Calculated properties

Formula  Case  Functional  Remark  Equilibrium charge state over the entire bandgap of amorphous In2O3 [e]
C_O with added F near the a-HfO2/a-In2O3 interface  z = 2.3 Å into amorphous In2O3, with z = 0 at interface 1  TASK  one site in one model; shallow levels aren't counted; includes a wider rearrangement of the stack  5